F4La2Se (space group R-3m, No. 166) by r²SCAN → density 6.10 g/cm³, cohesive energy 6.01 eV/atom